HSE06 run on tetragonal CaNNi2Si2 (No. 139) finished: density of states within about 0.2 eV of the Fermi level = 0.232 states/eV per atom, shear modulus (Hill average) = 51.73 GPa, Young's modulus (Hill average) = 138.3 GPa, elastic constant C11 = 149.2 GPa, elastic constant C12 = 114.9 GPa, elastic constant C13 = 130.0 GPa
MACE-MPA-0 (machine-learned potential) run on rhombohedral Ba2BiO6Os (No. 148), +1.5% [1-100] uniaxial strain (remark: not the ground state) finished: lowest optical phonon at the zone centre (negative if imaginary) = 51.99 cm⁻¹
PBEsol run on rhombohedral GaLa4Mg3 (No. 166), +3% axial strain along [1-100] at fixed cross-section (remark: without LO-TO splitting) finished: highest zone-center phonon frequency = 204 cm⁻¹
PET-OMAD-S (machine-learned potential) run on MgGa3 (Pm-3m) finished: shear modulus (Hill average) = 12.41 GPa, Young's modulus (Hill average) = 34.56 GPa, elastic constant C11 = 73.52 GPa, elastic constant C12 = 43.82 GPa, elastic constant C44 = 11.00 GPa, Poisson's ratio (Hill average) = 0.393
r2SCAN run on orthorhombic As2BeCdSb2Sn2 (No. 42) finished: density of states within about 0.4 eV of the Fermi level = 0.096 states/eV per atom, highest zone-centre vibration of the computed cell = 469.6 cm⁻¹, energy of mixing from BeCdSn2As4 and BeCdSn2Sb4 in the I-42m structure = 25.99 meV/atom
r2SCAN run on rock salt aluminum nitride, -3.6% biaxial strain parallel to (001), zero out-of-plane strain finished: energy relative to the unstrained cell = 48.96 meV/atom, mean in-plane stress, positive in tension = -29.24 GPa
PBEsol+DMFT run on tetragonal As2BaCrNi (No. 119), +3.6% equibiaxial strain in (100) finished: largest lasting moment of a d shell in the paramagnet = 2.500 μB, largest instantaneous moment of a d shell = 3.119 μB
HSE06 run on monoclinic Cd2Hg2SSe3 (No. 6) finished: volume = 28.4 Å³ per atom